* InGaZnO<sub>4</sub> (amorphous, quench rate = 270 K/ps), O atom (bonded to 1 In, 2 Ga and 1 Zn; 3.85 Å from the defect) at an O vacancy holding one H (charge +1; as H on metal; the missing O was bonded to 2 In, 1 Ga and 1 Zn; nearest metals In at 2.0 Å, Zn at 2.2 Å, In at 2.8 Å, Ga at 3.3 Å and Ga at 3.5 Å): LAK on r²SCAN geometries (remark: such values missed their lab check; a learned potential made the glass; includes a lasting rearrangement of the glass) ¹⁷O quadrupole coupling constant (C_Q) 2.82 MHz